Computed values

crystal  symmetry  method  remark  highest phonon wavenumber at q = 0 (without LO–TO splitting) [cm⁻¹]
tetragonal zinc germanide (Zn$_3$Ge$_2$)  P4/mbm  MACE-MPA-0 (machine-learned potential)  without LO-TO splitting  184